crystal  symmetry  case  method  mean atomic volume [Å³/atom]
TaNb3AsBi3  Pmm2  +2.4% axial strain in the [010] direction  HISS  21.1
Sr2ZnNBi  P21/m  -  r2SCAN  25.9